{"compound": "Mo at the Σ3 symmetric tilt boundary with (112) boundary plane and [1-10] tilt axis in fcc Rh", "system": "substituting for Rh 3.6 Å from the boundary plane, one solute atom per 0.71 nm²", "method": "r2SCAN", "remark": "this method missed its lab check", "solute segregation energy, referenced to a substitutional site in bulk Rh (negative values favour segregation) [eV]": 0.10}
{"compound": "monoclinic (P21/c) Hf0.5Zr0.5O2 with B on 12.5% of the cation sites and compensating vacancies on 3.12% of the O sites", "system": "stress-free, one quasi-random Hf14Zr14B4O62 cell", "method": "r²SCAN+rVV10", "average clamped static dielectric constant": 16.3, "smallest principal value of εr^S (static)": 14.3, "intermediate principal static κ at fixed strain": 16.8, "highest principal static k value at fixed strain": 18.0}
{"compound": "α-cristobalite SiO2(101) with 4.9 single silanols per nm²", "system": "C atom (in a molecule with no bond to the surface; bonded to 2 H, N and C; one of 8 alike) of intact adsorbed Hf(NEt2)4, coverage 0.61 per nm²", "method": "PBEsol ΔSCF on r²SCAN+rVV10 geometries", "remark": "not checked against measurements; at best metastable, as a reacted form is lower", "core-level C 1s binding-energy shift (relative to C bonded to 2 H, N and C in gaseous Hf(NEt2)4) [eV]": 0.37}
{"compound": "tetragonal (P42/nmc) Hf0.25Zr0.75O2", "system": "stress-free, one quasi-random Zr24Hf8O64 cell", "method": "r²SCAN+rVV10", "remark": "this method missed its lab check", "average clamped static dielectric constant": 53.5, "smallest principal value of εr^S (static)": 17.9, "intermediate principal static κ at fixed strain": 70.6, "highest principal static k value at fixed strain": 72.1}
{"compound": "F-43m InAs with [Y_In] = 1.1×10²¹ cm⁻³ (6.25% of In sites)", "system": "periodic array of neutral dopants, at the undoped r2SCAN+rVV10 lattice, no spin-orbit coupling", "method": "LAK on r²SCAN geometries", "remark": "the same calculation in HSE06 missed its lab check", "calculated shift in bandgap energy from the undoped to the doped crystal (host-like band edges) [eV]": 0.312}
{"compound": "bare Mo(110)", "system": "Mo(CO)6 adsorbed on a full inhibitor layer of pyrrole (bound by pyrrole → C4H4N* + ½ H2; 4.6 per nm²), 1.54 nm² cell", "method": "r²SCAN+rVV10", "remark": "not checked against measurements", "E_ads of the molecule (negative = bound) [eV]": -0.60}
{"compound": "bare, unpassivated (-111) surface of the monoclinic polymorph of HfO2", "system": "Cl atom (bonded to 3 Hf of the surface) of the adsorbed product of the step HfCl3* → HfCl2* + Cl* (earlier: HfCl4 dissociates at its bond to Cl), coverage 0.76 per nm²", "method": "HSE06 ΔSCF on r²SCAN+rVV10 geometries", "remark": "its lab check passed, but had no case like this; the product may have lower forms", "Cl 2p3/2 core-level binding energy (CLBE, from the surface's pre-adsorption vacuum level, aligned to one measured peak) [eV]": 203.78}
{"compound": "a Si dangling bond (backed by three N) near the interface of Si3N4 on the polar faces of GaN", "system": "1.0 Å into the amorphous Si3N4 from interface 2, the N face, (000-1), of GaN against Si3N4, total charge 0, reaction: Si• + H2 → Si-H + H", "method": "r²SCAN+rVV10", "remark": "one path at one site in one model; the products have a lower arrangement; not checked against measurements", "EFS relative to neutral DB + H2(g) [eV]": 0.42}
{"compound": "gaseous SeO2", "system": "name: selenium dioxide", "method": "binary-encounter-Bethe (BEB) theory on Hartree-Fock orbitals with an ωB97M-V threshold", "remark": "not checked against measurements", "total electron-impact ionization cross section at 100 eV [Å²]": 5.79, "total electron-impact ionization cross section at 200 eV [Å²]": 4.89, "total electron-impact ionization cross section at 500 eV [Å²]": 3.01, "total electron-impact ionization cross section at 1000 eV [Å²]": 1.86}
{"compound": "amorphous InGaZnO4 generated with a cooling rate of 3 K/ps", "system": "O atom (neighbours Zn at 2.03 Å (which has 4 O), Ga at 2.04 Å (5 O), In at 2.13 Å (4 O), Ga at 2.30 Å (4 O); 2.44 Å from the defect) at an O vacancy (charge +1; the missing O was bonded to 1 Ga and 2 Zn; nearest metals Ga at 1.5 Å, Zn at 2.0 Å, Zn at 2.0 Å, Ga at 2.9 Å and Ga at 3.0 Å)", "method": "r2SCAN", "remark": "not checked against measurements; a learned potential made the glass; this form is never the stable one in HSE06", "¹⁷O isotropic hyperfine coupling constant [MHz]": -80.0, "¹⁷O hyperfine principal value (smallest in magnitude) [MHz]": -68.0, "intermediate-magnitude ¹⁷O A-tensor principal component [MHz]": -69.0, "largest-magnitude principal component of the oxygen-17 hyperfine interaction [MHz]": -102}
{"compound": "short-circuited MoN(0001)/Hf0.5Zr0.5O2(111)/MoN(0001) capacitor with a polar Pca2_1 film and N-terminated electrodes", "system": "6 cation planes thick, ordered alloy, NiAs-type MoN strained to fit the film, abrupt single-domain model, polarization counted from cubic fluorite", "method": "TASK on r²SCAN+rVV10 geometries", "remark": "the same calculation in HSE06 missed its lab check; the electrode is strained by up to 5.4%; an electrode reconstructed", "electron Schottky barrier height with polarization pointing away from the interface [eV]": 3.62, "EC − EF at the interface that the polarisation points towards [eV]": 3.30, "p-type SBH (polarization away from the interface) [eV]": 1.68, "hole SBH at the interface on the head side of the polarization vector [eV]": 2.00}
{"compound": "wurtzite ZnO with Mg on 58.3% of the cation sites", "system": "stress-free, one quasi-random Mg28Zn20O48 cell", "method": "HSE06", "remark": "this method missed its lab check", "calculated VBM–CBM gap (counting any defect levels) [eV]": 3.88}
{"compound": "layered hexagonal GaN doped with 16.7 cat% Sc, held flat", "system": "stress-free, one quasi-random Ga40Sc8N48 cell", "method": "HSE06 on r²SCAN+rVV10 geometries", "remark": "not checked against measurements", "VBM relative to wurtzite, aligned at the anions [eV]": 0.76, "ΔCBM vs. wurtzite, anion alignment [eV]": -0.04}
{"compound": "TS3 (aqueous In–N cleavage by HF2⁻, In(OH)2(H2O)-NHIn(OH)2(H2O) cluster model of InN)", "system": "3 further explicit waters, etchant at 1 mol/L, a path on which the metal first binds the new group; at this point: In-N breaks", "method": "B3LYP-D4/C-PCM", "distance between the central In and the leaving N [angstrom]": 3.044, "modulus of the imaginary frequency ωi [1/cm]": 137}
{"compound": "bare Cu(111)", "system": "reaction Hf(OiPr)4 → Hf(OiPr)3* + OiPr* (Hf(OiPr)4 = tetraisopropoxohafnium), 1.48 nm² cell", "method": "RPBE//r²SCAN+rVV10", "remark": "r2SCAN+rVV10 missed its lab check on barriers", "reaction barrier from the adsorbed state [eV]": 0.85, "apparent activation energy relative to the separated reactants [eV]": 2.05}
{"compound": "the gas-phase ion-pair formation e⁻ + WHF2 → WF2⁺ + H⁻ + e⁻", "method": "ωB97M-V//ωB97X-D3(BJ)", "remark": "not checked against measurements; a ground state's spin is unsure", "thermochemical threshold at 0 K [eV]": 10.40}